Simulation summary

Crystal, Space group, Case, Method, Remark, Theoretical widest band gap in the vicinity of the Fermi level [eV], Theoretical HOMO-LUMO gap [eV]
Sn2TiZr2Se10, "C2/m, No. 12", -, HSE06+D3(BJ), -, 0.740, 0.740
AlIn7P4As4, "Cm, No. 8", "Se at the P position (Se_P) (site 2 of 4), 1 in every 12 substituted", HSE06 hybrid DFT, -, 0.550, 0.000
Li2AgMnCl6, P1, "Se substituting for Cl (site 5 of 6), 16.7% Se", r2SCAN meta-GGA, doubtful, 0.999, 0.511
P4N3Cl11, "R3, No. 146", -, WC, -, 2.654, 2.654